Calculated properties

Task: estimate the r²SCAN+D3(BJ) result for trigonal Mo3TiS5Te3 (space group P3m1).
Answer: lowest optical-branch frequency at the BZ center (negative for an imaginary mode) 18.17 cm^-1

Task: estimate the SevenNet-l3i5 (machine-learned potential) result for cubic GaCoRe2 (space group F-43m) (cell parameters taken from Mn2CoGa).
Answer: lowest optical-branch frequency at the BZ center (negative for an imaginary mode) 138.1 cm^-1

Q: What does Hartree-Fock give for AgNaCdSiS4 (space group I-4)?
A: The lowest optical-branch frequency at the BZ center (negative for an imaginary mode) is 51.62 cm^-1.

Task: estimate the DFT-r2SCAN result for monoclinic Sc2HgSe2Te2 (space group C2) (under biaxial strain of +1.5% in the (001) plane).
Answer: longest Te bond length in the first coordination shell 2.816 Å and ε_⊥ (normal to the (001) plane) -1.277 %

Task: estimate the optB88-vdW result for hexagonal Ga2Cu2ZrY (space group P-6m2).
Answer: volume per atom 18.0 Å³ per atom

Task: estimate the LAK result for cubic CuAu7 (space group Fm-3m).
Answer: theoretical band gap 0.00 eV

Task: estimate the DFT-r2SCAN result for orthorhombic GaLaSe2 (space group Pmn21).
Answer: average electron effective mass 0.62 m0

Q: What does DFT-r2SCAN give for RbK2Br3 (space group P-3m1) (remark: without LO-TO splitting)?
A: The top zone-centre optical mode is 147 cm^-1.